First-principles data

Compound	Functional	Remark	ΔE for moving the solute from its most stable bulk Rh site to the segregation site (negative = downhill) [eV]
O diffusion along the Σ5 (001) twist grain boundary in fcc Rh	DFT (PBEsol)	the same calculation in r2SCAN missed its lab check	-1.49